First-principles data

HSE06 run on In2AlGa2P3S3 [Pmm2, no. 25] (remark: doubtful: it includes the strain energy of another functional's geometry) finished: energy of mixing from In2Ga3P3S3 and In2Al3P3S3 in the Pmm2 structure = 9.717 meV/atom